First-principles data

1. a-SiO$_{2}$ surface, OH coverage 4.1 nm⁻², etch step (*O)3Si(OH) + HF(g) → (*O)2SiF(OH) + *OH (HF breaking the Si-O back bond), 1.45 nm² cell, Si site starting with 1.59, 1.61, 1.64 and 1.65 Å bonds to O: r2SCAN+rVV10 (remark: one patch of a glass that a learned potential made; one site of one small amorphous model; the surface is metastable, as it has a lower form) Si-F distance at the transition state (a bond that the reaction forms) 1.96 Å, O-H distance at the transition state (a bond that the reaction forms) 1.14 Å, F-H distance at the transition state (a bond that the reaction breaks) 1.23 Å, Si-O distance at the transition state (a bond that the reaction breaks) 1.74 Å, lower bound on the transition state's imaginary frequency 776 cm-1